formula, symmetry, method, result
YbMnF5, C2/c, r²SCAN+U, nearest neighbours (Mn–F) 2.02 Å; nearest neighbours (Yb–F) 2.11 Å
NaLaCdCl6, P-31c, r²SCAN+rVV10, nearest neighbours (Cd–Cl) 2.64 Å; nearest neighbours (La–Cl) 2.80 Å; nearest neighbours (Na–Cl) 2.81 Å
Sr3AuN, Pm-3m, r²SCAN+rVV10, nearest neighbours (Sr–N) 2.57 Å; nearest neighbours (Sr–Au) 3.63 Å
SrPd2Ga4, Pnma, r²SCAN, nearest neighbours (Pd–Ga) 2.48 Å; nearest neighbours (Sr–Ga) 3.27 Å
Sc3PdCu2In3, P-62m, r²SCAN, nearest neighbours (Cu–In) 2.71 Å; nearest neighbours (Pd–In) 2.72 Å; nearest neighbours (Sc–Cu) 2.88 Å
WO(PO4), Fddd, r²SCAN+U, nearest neighbours (P–O) 1.53 Å; nearest neighbours (W–O) 1.88 Å
NiAuZn6, C2/m, r²SCAN, nearest neighbours (Ni–Zn) 2.45 Å; nearest neighbours (Zn–Zn) 2.58 Å; nearest neighbours (Au–Zn) 2.62 Å
Pd3Al2, I4/mmm, r²SCAN, nearest neighbours (Pd–Al) 2.53 Å